r2SCAN (Freysoldt) run on 2Sc–vacancy complex in HfO2 (four-coordinated vacancy site, Δμ(O) = −2 eV) finished: depth of the first electron = 1.45 eV, correlation energy U = 0.571 eV